1. H2O adsorbed on the silicon-terminated (112) face of tetragonal MoSi2 already covered with 14.5 oxygen atoms per square nanometer, lateral cell area: 1.24 nm²: rev-vdW-DF2 (remark: this method missed its lab check on clean surfaces; the surface itself rearranges; the layer has a lower arrangement that the search missed; may include a further rebuilding of the surface) E_ads (negative if bound) -1.28 eV, change in adsorption energy relative to the clean surface (positive = weaker binding) -0.85 eV